formula & space group & system & method & calculated band gap [eV] & experimental value \\
\hline
monoclinic CuCo2BiO4 & #12 & at p = 20 GPa & LDA & 0.00 & - \\
tetragonal TaSe4 & #124 & - & vdW-DF-C09 & 0.00 & - \\
SiO2 & Ima2 & - & WC & 5.80 & SiO2 (phase not stated): band gap = 9.0 eV (300 K) \\
Co3Cu & P4/mmm & - & vdW-DF-cx & 0.00 & - \\
hexagonal YTeCl & #186 & - & PBE0@PBE & 2.96 & - \\
tetragonal Pb4SnSe5 & #139 & - & LAK & 0.72 & - \\
ordered SnS0.5Te0.5 & - & ultrathin sheet, biaxial in-plane strain ε = +2% & PBEsol & 0.74 & - \\
rhombohedral Mn3Co3S8 & #166 & (0001) in-plane biaxial strain of +2.4% & PBE & 0.00 & - \\
rhombohedral NiCu3 & #166 & - & r2SCAN & 0.00 & Cu0.75Ni0.25 (alloy, Fm-3m): band gap = 0 eV (metallic, no gap) \\
Al3PAsSb & P3m1 & +2% uniaxial strain along [11-20] & PBEsol & 0.39 & - \\
trigonal HgMg2SeTe2 & #156 & +2.4% biaxial strain in (0001), no Poisson relaxation & GW (G0W0 from PBE) & 0.78 & - \\
bismuthyl iodide (BiOI) & - & ultrathin sheet & PBE0@PBE & 3.21 & - \\
tetragonal Ba2ZrHfO6 & #123 & P4/mmm starting geometry & vdW-DF-cx & 3.14 & - \\
Pb3GeSSe7 & - & ultrathin sheet & PW91 & 0.00 & - \\
cubic ordered Al0.75In0.25P & #215 & uniaxially strained by +1% along [001], zero transverse strain & B3LYP & 3.02 & - \\
B2 TiCo & Pm-3m & -2.25% uniaxial strain along [111], other dimensions held & PBE & 0.00 & unstrained TiCo (Pm-3m): band gap = 0 eV (a metal, no gap) \\